At the r²SCAN with HSE06 band edges level, a beryllium-for-aluminum substitution (Be_{Al}) in MgAl₂SiN₄ (#121) (remark: further charges may be stable) shows a full width at half maximum of the emission band at 300 K for electron capture at charge 0 of 0.61 eV.